First-principles data

alpha-ThSi2-type LaSi2 by GGA-PBEsol => ρλ figure of merit for c-axis transport 11.83 10⁻¹⁶ Ω m²
PdIrGe (#129) by GGA-PBE => ρλ figure of merit for c-axis transport 12.98 10⁻¹⁶ Ω m²
CaCu5-type SrCu5 by GGA-PBEsol => ρλ figure of merit for c-axis transport 7.156 10⁻¹⁶ Ω m²
Pt2Se3Te (#156) by PBE+D3(BJ) => ρλ figure of merit for c-axis transport 27.04 10⁻¹⁶ Ω m²
NaAl2As2 (#166) by rev-vdW-DF2 => ρλ figure of merit for c-axis transport 116.9 10⁻¹⁶ Ω m²